{"compound": "In2NAs", "space_group": "#156", "system": "-3% biaxial strain in the (10-10) plane", "method": "rSCAN", "density of states within about 0.2 eV of the Fermi level [states/eV per atom]": 0.117}
{"compound": "In2S2Se", "space_group": "Imm2", "method": "r²SCAN", "calculated band gap [eV]": 0.66}
{"compound": "ordered Sc0.75Al0.25N", "space_group": "#139", "system": "at 10 GPa", "method": "GGA-PBEsol", "lowest optical phonon at the zone centre (negative if imaginary) [cm⁻¹]": 172.7}
{"compound": "C3BrN", "space_group": "#11", "method": "rVV10", "remark": "doubtful: it relaxed to a cell whose proportions differ from the given one's by over 8%", "energy of formation [eV/atom]": 0.57}
{"compound": "HfSc3Pd2Au6", "space_group": "#107", "method": "GGA-PBEsol", "longitudinal speed of sound in a polycrystal [km/s]": 4.082, "transverse speed of sound in a polycrystal [km/s]": 2.049, "elastic Debye temperature [K]": 263.5}
{"compound": "V2MoFe", "space_group": "#225", "method": "DFT-LDA", "remark": "without LO-TO splitting", "top optical phonon [cm-1]": 273}
{"compound": "Ca2PdZn2", "space_group": "Immm", "method": "GGA-PBEsol", "phonon-limited resistivity at 300 K [μΩ cm]": 19.3}
{"compound": "Cd2SSe", "space_group": "I41/amd", "system": "at 2 GPa", "method": "r²SCAN", "lattice constant a [Å]": 5.530, "lattice constant c [Å]": 11.04, "density [g/cm³]": 6.608, "mean distance to the nearest neighbour [Å]": 2.703, "mean distance from the Cd site to its 6 nearest neighbours [Å]": 2.764}
{"compound": "ScZrS", "space_group": "#129", "method": "DFT-LDA", "calculated band gap [eV]": 0.00}
{"compound": "NiAs-type NbS", "space_group": "P63/mmc", "system": "-3% biaxial strain in the (10-10) plane", "method": "vdW-DF3-opt1", "calculated band gap [eV]": 0.00}
{"compound": "LiTlO", "space_group": "#166", "method": "HSE06+D3", "volume [Å³/atom]": 15.1}
{"compound": "RbSnSb", "space_group": "R3m", "method": "PET-OMat-S+D3(BJ) (machine-learned potential)", "shear modulus (Hill average) [GPa]": 15.25, "Young's modulus (Hill average) [GPa]": 37.59, "elastic constant C11 [GPa]": 46.95, "elastic constant C12 [GPa]": 15.49, "elastic constant C13 [GPa]": 11.08, "elastic constant C33 [GPa]": 42.46}
{"compound": "K6B2AsP3", "space_group": "#1", "method": "GGA-PBEsol", "volume [Å³/atom]": 28.6}
{"compound": "Zr4RuCu", "space_group": "#65", "system": "-1% biaxial strain in the (100) plane", "method": "PET-OMAD-S (machine-learned potential)", "remark": "without LO-TO splitting", "top optical phonon [cm-1]": 224}
{"compound": "TiTa2Mo5", "space_group": "#139", "method": "GGA-PBEsol", "volume [Å³/atom]": 15.8}
{"compound": "LiFeF6", "space_group": "#148", "system": "+1.8% shear strain between [0001] and [11-20]", "method": "PET-OMat-S (machine-learned potential)", "energy relative to the unstrained cell [meV/atom]": 0.206, "shear stress [GPa]": 0.306}
{"compound": "Pt7Ni2", "space_group": "P-31m", "method": "r²SCAN", "energy of formation [eV/atom]": -0.09}
{"compound": "Ag4Au2TaNbS8", "space_group": "P-4m2", "system": "-1% biaxial strain in the (001) plane", "method": "RS-DDH", "calculated smallest direct gap [eV]": 2.919}
{"compound": "HfZr2Au", "space_group": "#123", "method": "GGA-PBEsol", "remark": "without LO-TO splitting", "top optical phonon [cm-1]": 175}
{"compound": "CsRb2InBr2Cl2", "space_group": "#10", "method": "r2SCAN+rVV10", "mean electron mass [m_e]": 0.72}
{"compound": "W4GeSi7", "space_group": "Pmm2", "method": "r²SCAN", "energy of formation [eV/atom]": -0.25}
{"compound": "NaFeO6Br", "space_group": "#149", "method": "PBEsol+SOC", "calculated band gap [eV]": 0.00}
{"compound": "L12 VPt3", "system": "-1% uniaxial strain along [111]", "method": "MEAM (force field)", "energy relative to the unstrained cell [meV/atom]": 1.289, "uniaxial stress, positive in tension [GPa]": -2.992}
{"compound": "ordered Cs0.5K0.5Cl", "space_group": "#166", "system": "on the lattice of CsAgCl2", "method": "HSE06+BSE", "binding energy of the lowest direct exciton [eV]": 1.353, "energy of the lowest bright exciton [eV]": 2.832, "refractive index at 589 nm with excitons": 1.652}
{"compound": "MgLi4P2", "space_group": "#136", "method": "TASK", "hole mass (harmonic mean over directions) [m_e]": 0.768}
{"compound": "Al5N2Sb3", "space_group": "Imm2", "method": "PET-OMat-S (machine-learned potential)", "volume [Å³/atom]": 20.0}
{"compound": "ordered BiSBr0.5I0.5", "space_group": "#25", "method": "r2SCAN+D3(BJ)", "energy of formation [eV/atom]": -0.67}
{"compound": "TaNbNi", "space_group": "#46", "method": "MS-PBEl", "volume [Å³/atom]": 15.4}
{"compound": "La2YScO6", "space_group": "#1", "method": "GGA-PBEsol", "lattice constant a [Å]": 6.737, "lattice constant b [Å]": 6.745, "lattice constant c [Å]": 6.777, "density [g/cm³]": 5.491, "mean distance to the nearest neighbour [Å]": 2.184}
{"compound": "ordered Li3As0.5P0.5", "space_group": "#187", "method": "PET-OMAD-S (machine-learned potential)", "energy of formation [eV/atom]": -0.71}
{"compound": "NaH2N", "space_group": "#113", "method": "HSE06+D3", "calculated band gap [eV]": 4.06}
{"compound": "Sc2TiAlO", "space_group": "#123", "method": "r²SCAN", "energy of formation [eV/atom]": -1.47}